DFT results

- thallium silver plutonium selenide (Tl<sub>2</sub>Ag<sub>2</sub>PuSe<sub>4</sub>) in C2/m: r2SCAN+rVV10 ratio of bulk modulus to shear modulus 2.58, longitudinal wave velocity 2.75 km s⁻¹, transverse speed of sound 1.39 km s⁻¹, v<sub>m</sub> 1.56 km s⁻¹, T<sub>Debye</sub> 157 K, minimum lattice thermal conductivity κ<sub>min</sub> 0.35 W m⁻¹ K⁻¹
- SrMgSn2Se4 in P2/m: r2SCAN+rVV10 ratio of bulk modulus to shear modulus 1.86, longitudinal wave velocity 4.25 km s⁻¹, transverse speed of sound 2.38 km s⁻¹, v<sub>m</sub> 2.65 km s⁻¹, T<sub>Debye</sub> 264 K, minimum lattice thermal conductivity κ<sub>min</sub> 0.56 W m⁻¹ K⁻¹